{"formula": "Fe2Co2Ni(11-20) surface", "sg": "R3m", "case": "t_film = 4.9 Å", "xc": "HSE06", "calculated bandgap [eV]": 0.00}
{"formula": "Y6GaSb2", "sg": "P-62m", "xc": "PBEsol", "formation energy per atom [eV atom⁻¹]": -0.74}
{"formula": "ordered W0.4Mo0.6S0.4Se1.6", "sg": "Cm", "case": "two-dimensional (2D) nanosheet, number of layers: 2", "xc": "r2SCAN+D3(BJ)", "remark": "doubtful", "electron affinity (EA) [eV]": 3.99}
{"formula": "Al2BAs3(010) surface", "sg": "Imm2", "case": "t_film = 11.4 Å", "xc": "HSE06", "electron affinity (EA) [eV]": 3.81}
{"formula": "Zr2ZnN", "sg": "P63/mmc", "case": "B_N center, doped with 5.56% boron", "xc": "optPBE-vdW", "DOS within ~0.4 eV of E_F [states/eV per atom]": 0.584}
{"formula": "ordered Ta0.5Nb0.5B", "sg": "P4/mmm", "xc": "r2SCAN", "atomic volume [Å³ per atom]": 12.1}
{"formula": "Rb2ThCl2I4", "sg": "C2/m", "case": "neutral v_Th center, 36-atom cell, μ_i = μ_i(pure element)", "xc": "PBEsol", "defect formation energy [eV]": 8.45}
{"formula": "Ti2WCo9", "sg": "R3m", "case": "neutral Ti_Co center (site 1 of 3), 36-atom simulation cell", "xc": "HSE06", "DOS within ~0.4 eV of E_F [states/eV per atom]": 0.446}
{"formula": "RhBr3", "case": "Te_Br center in a sheet, 1 out of 24", "xc": "HISS", "remark": "doubtful", "IP [eV]": 7.57}
{"formula": "V8Au(100) surface", "sg": "I4/mmm", "case": "t_film = 4.4 Å", "xc": "HSE06", "remark": "doubtful: it includes the strain energy of another functional's geometry", "surface energy σ [J/m2]": 3.01}
{"formula": "InGa2Sb3", "sg": "Cmc21", "xc": "MACE-MPA-0 (machine-learned potential)", "atomic volume [Å³ per atom]": 31.7}
{"formula": "Cs3RbLi2Sb2", "sg": "Pm", "xc": "HSE06", "onset energy of strong light absorption (abs. coeff. 10/μm) [eV]": 2.195, "optical reflectance for 589 nm light [%]": 28.86, "n at 589 nm": 3.284, "extinction coefficient κ (λ = 589 nm)": 0.332, "n at 193 nm": 1.032, "extinction coefficient κ (λ = 193 nm)": 0.946}
{"formula": "BaSi7P10", "sg": "P1", "case": "Se_P center (site 4 of 10), doped with 10% selenium", "xc": "r2SCAN", "unit-cell parameter a [Å]": 6.200, "b [Å]": 8.205, "c [Å]": 8.181, "avg. dopant–NN distance (3 neighbors) [Å]": 2.399, "change in cell volume per atom [%]": 0.215}
{"formula": "RhNi3Si2(010) surface", "sg": "Pmc21", "case": "t_film = 13.8 Å", "xc": "r2SCAN", "mean nearest-neighbor separation [Å]": 2.273, "height difference between the highest and lowest nuclei in the film [Å]": 12.37, "minimum atomic pair distance r_min [Å]": 2.192}
{"formula": "CaLaPdCu", "sg": "F-43m", "case": "Ba substituting for La, 1 in 8", "xc": "r2SCAN", "DOS within ~0.4 eV of E_F [states/eV per atom]": 0.609}
{"formula": "ordered ScNbFeSi0.5Ge1.5", "sg": "Cm", "xc": "HISS+SOC", "DOS within ~0.4 eV of E_F [states/eV per atom]": 0.397}
{"formula": "Ba2In4GeSn3", "sg": "P-4m2", "case": "neutral Ge-on-In antisite (site 1 of 3), 30-atom cell, from the pure elements", "xc": "HSE06", "remark": "doubtful: it includes the strain energy of another functional's geometry", "defect formation energy [eV]": 0.57}
{"formula": "Ag3Zn3Al2(010) surface", "sg": "C2/m", "case": "t_film = 11.4 Å", "xc": "r2SCAN", "mean nearest-neighbor separation [Å]": 2.651, "height difference between the highest and lowest nuclei in the film [Å]": 9.321, "minimum atomic pair distance r_min [Å]": 2.568}
{"formula": "YNbIr2Sb2(010) surface", "sg": "Pmn21", "case": "t_film = 9.0 Å", "xc": "revTPSS", "remark": "doubtful: it includes the strain energy of another functional's geometry", "surface energy σ [J/m2]": 1.44}
{"formula": "SrRuIr2Ga4", "sg": "R-3m", "case": "Ca_Sr center, 1 out of 4", "xc": "BEEF-vdW", "DOS within ~0.4 eV of E_F [states/eV per atom]": 0.395}
{"formula": "Ta2WSe2Te4", "sg": "P3m1", "xc": "HSE06", "DOS within ~0.4 eV of E_F [states/eV per atom]": 0.446}
{"formula": "La3Y2", "sg": "R-3m", "case": "(10-11) surface, 9.3 Å film", "xc": "r2SCAN", "DOS within ~0.2 eV of E_F [states/eV per atom]": 1.625}
{"formula": "ordered ScAs0.5Sb0.5", "sg": "R-3m", "case": "Sn_Sb center, 1 out of 7", "xc": "HSE06", "DOS within ~0.4 eV of E_F [states/eV per atom]": 0.180}
{"formula": "B19 VPt", "xc": "rev-vdW-DF2", "DOS within ~0.2 eV of E_F [states/eV per atom]": 0.990, "avg. Fermi velocity v_F [10⁵ m/s]": 3.178}